Calculated properties

| compound | functional | remark | bond dissociation energy D_0 [eV] |
|---|---|---|---|
| the gas-phase dissociation Co(MeCp)2 → Co(MeCp) + MeCp | B2GP-PLYP-D3(BJ)//ωB97X-D3(BJ) | not checked against measurements | 3.81 |
| gas-phase dissociation TiCp → Ti + Cp | ωB97M-V//ωB97X-D3(BJ) | not checked against measurements; a ground state's spin is unsure | 3.38 |
| the gas-phase dissociation Sc(SH)3 → Sc(SH)2 + SH | r2SCAN-D4//ωB97X-D3(BJ) | not checked against measurements | 3.99 |
| gas-phase dissociation Ti(NH2)3(NMe2) → Ti(NH2)2(NMe2) + NH2 | r2SCAN-D4//ωB97X-D3(BJ) | not checked against measurements | 3.68 |
| the gas-phase dissociation GeH2(AsH3) → GeH2 + AsH3 | CCSD(T)//ωB97X-D3(BJ) | not checked against measurements | 0.64 |
| dissociation of TiCl4(NH3) into TiCl3(NH3) and Cl in the gas phase | ωB97M-V//ωB97X-D3(BJ) | not checked against measurements | 2.98 |
| gas-phase dissociation MoMeF → MoF + CH3 | CCSD(T)//ωB97X-D3(BJ) | not checked against measurements | 2.42 |
| the gas-phase dissociation WCpH2 → WCpH + H | CCSD(T)//ωB97X-D3(BJ) | not checked against measurements; a ground state's spin is unsure | 2.96 |
| gas-phase dissociation GaMe2(SMe) → GaMe(SMe) + CH3 | B2GP-PLYP-D3(BJ)//ωB97X-D3(BJ) | not checked against measurements | 3.12 |
| dissociation of BBr2(SH) into BBr(SH) and Br in the gas phase | ωB97M-V//ωB97X-D3(BJ) | not checked against measurements | 4.23 |
| the gas-phase dissociation WF3Cl3 → WF2Cl3 + F | ωB97M-V//ωB97X-D3(BJ) | not checked against measurements | 3.93 |
| gas-phase dissociation In(CH2SiMe3)Cl2 → InCl2 + CH2SiMe3 | B2GP-PLYP-D3(BJ)//ωB97X-D3(BJ) | not checked against measurements | 2.78 |